Computed values

* InGaZnO$_{4}$ quenched into the amorphous state at 3 K ps⁻¹, O atom (bonded to 2 In and 2 Zn at 2.04 to 2.19 Å), pristine, quenched model 7: r2SCAN meta-GGA (remark: such values missed their lab check; a learned potential made the glass) ¹⁷O quadrupole coupling constant (C_Q) 1.27 MHz, quadrupolar asymmetry 0.60
* rutile TiO2 with 1 Sc for Ti and 1 interstitial H in 8 formula units, lowest arrangement found, stress-free, space group P1, the ideal rutile cell's axes a ≤ b: PBEsol on r²SCAN+rVV10 geometries (remark: this method missed its lab check) optical dielectric constant along the a axis 6.54, ion-clamped dielectric constant along b 6.58, high-frequency dielectric constant along c 7.49
* HfO$_{2}$($\bar{1}$11) (monoclinic, hydroxylated, terminal OH 2.3/nm², bridging OH 2.3/nm²), reaction O-H* + Hf(NMe2)4 → O-Hf(NMe2)3* + HNMe2 (Hf(NMe2)4 = tetrakis(dimethylamido)hafnium), 1.31 nm² slab cell, gas phase at 10 Pa: transition-state theory on r²SCAN+rVV10 (remark: this method missed its lab check on sticking probabilities) base-10 logarithm of the per-site net rate in s⁻¹ at 150 °C, assuming no competing reactions 4.1, base-10 logarithm of the per-site net rate in s⁻¹ at 250 °C, assuming no competing reactions 4.1, base-10 logarithm of the per-site net rate in s⁻¹ at 350 °C, assuming no competing reactions 4.0, base-10 logarithm of the per-site net rate in s⁻¹ at 450 °C, assuming no competing reactions 4.0
* 4H-silicon carbide, Cl incorporated on the C sublattice adjacent to an interstitial H atom (Cl$_\text{C}$–H$_\text{i}$), 4H polytype, charge +1, spin 1/2, on the quasi-cubic site of C, about C1 symmetry, nucleus: Si with 3 C at 1.83 Å, 1 Cl at 2.51 Å and 2 Si at 2.61 to 2.62 Å, with the most spin: PBEsol on HSE06 geometries (remark: the isotropic part lacks core polarization) Fermi-contact hyperfine coupling a for silicon-29 -101 MHz, ²⁹Si anisotropic HFCC A$_{aniso}$ (A∥ = A$_{iso}$ + 2A_aniso) -41.2 MHz
* clean Si(001)-2×1 with one P atom just underneath the site, reaction Si2H6(g) → Si2H5* + H* (dissociative adsorption) at the two atoms of one dimer (bare Si and bare Si), in-plane supercell area 2.36 nm²: transition-state theory on rev-vdW-DF2//r²SCAN+rVV10 (remark: r2SCAN+rVV10 missed its lab check on barriers) common logarithm of the rate constant in s⁻¹ for the adsorbed reactant to cross the barrier at 800 °C 10.6, common logarithm of the rate constant in s⁻¹ for the adsorbed reactant to cross the barrier at 1000 °C 10.9
* scandium-doped wurtzite GaN (33.3% of cation sites), (0001) film, equibiaxial strain -3%, one SQS realization, cell contents Ga$_{32}$Sc$_{16}$N$_{48}$: r²SCAN+rVV10 (remark: this method missed its lab check) high-frequency dielectric constant perpendicular to the c axis 5.68, high-frequency dielectric constant parallel to the c axis 5.90
* gas-phase reaction Lu(NH2)3 → Lu(NH2)2 + NH2: r²SCAN-D4//PBE0-D3(BJ) (remark: not checked against measurements) bond dissociation enthalpy, ΔH_298 386.9 kJ mol⁻¹
* hydrogenated amorphous silicon nitride (SiN:H) with 20% H (modelled as Si44N62H26), reaction Si-H + HF → Si-F + H2 of one molecule with one Si-H bond, at one 1.49 Å bond picked as typical, with the attacked Si bonded to 1 H and 3 N, and the leaving H to 1 Si: PBE0-D3(BJ) on r²SCAN+rVV10 geometries (remark: barely checked against measurements; the glass is a bond-switching model; probably about 0.2 eV too low, to judge by coupled cluster on molecules) E(TS) − E(free molecule) − E(empty glass) 1.55 eV, activation energy relative to the molecule's lowest-energy state next to the bond 2.00 eV
* a shorted capacitor of polar (Pca21) Hf0.5Zr0.5O2 (001) between Ti-ended TiB2(0001) electrodes, 8 cation planes thick, ordered alloy, AlB2-type TiB2 strained to fit the film, abrupt single-domain model, polarization counted from cubic fluorite: TASK on r²SCAN+rVV10 geometries (remark: the same calculation in HSE06 missed its lab check; a band edge is near the Fermi level in r2SCAN+rVV10, so carriers may spill into the film) E$_{C}$ − E$_{F}$ at the interface that the polarisation points away from 0.96 eV, electron Schottky barrier height with polarization pointing toward the interface 0.08 eV, Schottky barrier for holes Φ$_{Bp}$ (P away from the contact) 4.36 eV, p-type SBH (polarization into the interface) 5.24 eV
* diamond cubic Si (Fd-3m), Cu on Si's site, charge -2, spin 1/2, about Cs symmetry, nucleus: Cu with 4 Si at 2.27 to 2.31 Å, part of the defect, 2.31 Å from the atom with the most spin: r²SCAN on HSE06 geometries integrated spin magnetization in the atom's Voronoi volume 0.211 electrons
* low-cristobalite SiO$_{2}$ (101) facet terminated by single silanols at 4.9/nm², surface Si atom (bonded to 3 O, and to F of the adsorbate; 1.8 Å below the adsorbate-free surface's top heavy atom) beside reacted GeF4 (split into F3GeHO (with OH from the slab, with no bond to the surface) and F (on Si)), areal coverage of 0.61 per square nanometer: r²SCAN ΔSCF on r²SCAN+rVV10 geometries (remark: its lab check passed, but had no case like this; other products may be lower) BE(Si 2p3/2) relative to E$_{vac}$ of the surface prior to adsorption (single-line experimental calibration) 109.12 eV, ΔBE(Si 2p3/2) vs. the substrate peak 0.48 eV, Si 2p3/2 BE shift from the substrate line (initial-state part only) 0.29 eV, screening component of the substrate-referenced silicon 2p3/2 binding-energy shift 0.19 eV
* zirconium trialuminide (I4/mmm), Si incorporated on the Al sublattice (Si$_\text{Al}$), Al site, Wyckoff position 4d, Al3Zr-type (D0_23): RPBE + defect scattering theory (remark: not checked against measurements) Tr(Δρ$_{0}$)/(3c) (c → 0) 2.31 μΩ cm per at.%
* BaPt$_{5}$ (P6/mmm), crystal structure from r2SCAN: DFT (PBEsol) areal ballistic conductance for transport normal to the (0001) plane 0.603 ×10¹⁵ S/m², areal ballistic conductance for transport normal to the (10$\bar{1}$0) plane 0.449 ×10¹⁵ S/m², areal ballistic conductance for transport normal to the (11$\bar{2}$0) plane 0.457 ×10¹⁵ S/m², areal ballistic conductance for transport normal to the (10$\bar{1}$1) plane 0.588 ×10¹⁵ S/m²
* the gas-phase dissociative electron attachment e⁻ + ZnMe(NC4H8) → Zn(NC4H8)⁻ + CH3, ligand: pyrrolidino: ωB97M-V//ωB97X-D3(BJ) (remark: not checked against measurements) 0 K thermochemical threshold energy 1.84 eV
* process Mo(NH$_{3}$)F$_{6}$(a) → Mo(NH$_{2}$)(HF)F$_{5}$(a) on a β-Mo$_{2}$N(001) slab terminated by Mo/N: optB88-vdW//rev-vdW-DF2 (remark: this method puts whole depositions too far uphill) energy change of the surface reaction, each species adsorbed on its own 0.89 eV
* clean Ru(0001), inhibitor layer of benzenethiol (bound by PhSH → C6H5* + S* + ½ H2), in-plane cell area 1.57 nm²: RPBE//r²SCAN+rVV10 (remark: r2SCAN+rVV10 missed its lab check on layers' densities and losses; the first product reacted further; this form may be reached only by further steps) ΔE per molecule added, θ = 0 → 0.6 nm⁻² -2.65 eV, ΔE per molecule added, θ = 0.6 → 1.3 nm⁻² -2.14 eV, ΔE per molecule added, θ = 1.3 → 1.9 nm⁻² -1.60 eV, ΔE per molecule added, θ = 1.9 → 2.5 nm⁻² -0.76 eV
* bare TiN(100), reaction Ru(C6H6)(chd) → Ru(chd)* + C6H6* (and then C6H6 leaves to the gas; Ru(C6H6)(chd) = (benzene)(1,3-cyclohexadiene)ruthenium), 1.16 nm² cell, gas at 10 Pa: transition-state theory on rev-vdW-DF2//r²SCAN+rVV10 (remark: not checked against measurements) Arrhenius activation energy for desorption of the gaseous product at 250 °C 0.63 eV, lg(k$_{des}$/s⁻¹) for gaseous product desorption, T = 250 °C 9.6
* organosilicate glass (SiCOH) with CH2 as a quarter of its bridges (modelled as Si32C16O48H32), reaction Si-O + H2 → Si-H + H-O of one molecule with one Si-O bond, at one 1.63 Å bond picked as typical, with the attacked Si bonded to 4 O, and the leaving O to 2 Si at an angle of 144° to the bond: PBE0-D3(BJ) on r²SCAN+rVV10 geometries (remark: not checked against measurements; the glass is a bond-switching model) reactant complex energy with respect to the isolated molecule and the empty glass -0.12 eV
* amorphous Al$_{2}$O$_{3}$ surface bearing 7.2 OH groups per nm², inhibitor layer of octylphosphonic acid (bound by OctPO3H2 → OctPO3H2*), in-plane cell area 1.11 nm²: HSE06-D3(BJ)//r²SCAN+rVV10 (remark: r2SCAN+rVV10 missed its lab check on layers' densities and losses; one patch of a glass that a learned potential made; some protons have moved; the slab has a lower form) ΔE per molecule added, θ = 0 → 0.9 nm⁻² -2.70 eV, ΔE per molecule added, θ = 0.9 → 1.8 nm⁻² -2.67 eV, ΔE per molecule added, θ = 1.8 → 2.7 nm⁻² -1.94 eV, ΔE per molecule added, θ = 2.7 → 3.6 nm⁻² -2.44 eV, ΔE per molecule added, θ = 3.6 → 4.5 nm⁻² -1.86 eV, ΔE per molecule added, θ = 4.5 → 5.4 nm⁻² -0.35 eV
* carbon (Fd$\bar{3}$m), Sn substituting for C at an intrinsic stacking fault (ISF) on (111), in the q = 0 charge state: r²SCAN (VASP) (remark: not checked against measurements) segregation energy at the site closest to the fault plane (negative = bound) -0.877 eV, change in fault energy per 1% of sites, estimated for a dilute random solid solution -30.9 mJ/m²
* 6-atom Pt nanocluster on the clean (10$\bar{1}$0) face of wurtzite-type ZnO, best structure from the search, no reaction with the substrate: HSE06+D3(BJ)//r²SCAN+rVV10 (remark: the same calculation in r2SCAN+rVV10 missed its lab check; rests on an intact structure that is metastable against reacting with the surface; the program warned about an electronic state) average adatom–adatom binding energy per atom of the cluster, isolated-adatom reference (positive = attractive) 1.35 eV, energy released per atom on forming the adsorbed cluster from free gas-phase atoms (positive if exothermic) 4.12 eV, fragmentation energy into adsorbed clusters of 4 and 2 atoms 2.64 eV
* aluminum nitride, Pt incorporated on the Al sublattice (Pt$_\text{Al}$), defect charge -3, Pt in a relaxed off-site position, scattering by free carriers excluded, 1e20 defects per cm³: r²SCAN + T-matrix and Boltzmann transport (remark: this method missed its lab check on dopants that give free carriers) average phonon-defect relaxation rate 1/τ at 2 THz, mass mismatch only 8.6 ns⁻¹, average phonon-defect relaxation rate 1/τ at 3 THz, mass mismatch only 170 ns⁻¹, average phonon-defect relaxation rate 1/τ at 4 THz, mass mismatch only 520 ns⁻¹, average phonon-defect relaxation rate 1/τ at 6 THz, mass mismatch only 85 ns⁻¹, average phonon-defect relaxation rate 1/τ at 8 THz, mass mismatch only 56 ns⁻¹, average phonon-defect relaxation rate 1/τ at 12 THz, mass mismatch only 76 ns⁻¹
* gas-phase reaction AlH2F → AlHF + H: ωB97M-V//PBE0-D3(BJ) (remark: not checked against measurements) reaction enthalpy at 298 K 358.6 kJ mol⁻¹
* the gas-phase reaction Mg(iPr-amd)2 → Mg(iPr-amd) + iPr-amd, iPr-amd: N,N'-diisopropylacetamidinato: ωB97M-V//PBE0-D3(BJ) (remark: not checked against measurements) bond dissociation enthalpy, ΔH_298 451.8 kJ mol⁻¹, reaction free energy at 298 K and 1 bar 388 kJ mol⁻¹, reaction free energy at 500 K and 1 bar 341 kJ mol⁻¹, reaction free energy at 700 K and 1 bar 295 kJ mol⁻¹